First-principles data

crystal	space group	functional	remark	n$_i$ at room temperature [cm⁻³]	n$_i$ at 600 K [cm⁻³]	n$_i$ at 900 K [cm⁻³]
Ir6Sn5B2	P-62m	HSE06 + spin-orbit coupling	-	7.9e+20	8.6e+20	9.6e+20
LuPt$_2$B (lutetium platinum boride)	P6$_2$22	r²SCAN + spin-orbit coupling	The undoped crystal's own electrons and holes change the coefficient by 10 μV/K or more up to 10²¹ per cm³ at 300 K, up to 10²¹ at 600 K and up to 10²¹ at 900 K, and the second set's often at heavier doping and lower temperature too. Those values, of which some even have their sign reversed, hang on the overlap, and on giving electrons and holes the same relaxation time. r2SCAN can close a real gap. HSE06 gives these bands no gap	3.7e+20	4.8e+20	6.2e+20